Within LDA, LaAuO2 in R-3m (+1.5% biaxial strain in the (0001) plane) is found to have a volume of 18.9 Å3/atom.
Zn3Al2S5Se in R3 (-0.5% biaxial strain in the (0001) plane) was studied in PBEsol, where its volume equals 20.6 Å3/atom.
Within PET-OMat-S (machine-learned potential), SrRh3Ga2 in P6/mmm is found to have a volume of 18.1 Å3/atom.
Within PBEsol, Mg4SSe2Te in Pmm2 is found to have a volume of 26.8 Å3/atom.
NbMoV2C2 in P4mm was studied in SevenNet-0 (machine-learned potential), where its volume equals 11.8 Å3/atom.
Within MACE-MPA-0+D3(BJ) (machine-learned potential), BaSr2NiO4 in C2/c (at 7.5 GPa) is found to have a volume of 15.4 Å3/atom.
In4N2PBi in P3m1 was studied in PBEsol, where its volume equals 21.8 Å3/atom.
Ti10CdIn in C2/m was studied in PBEsol, where its volume equals 17.2 Å3/atom.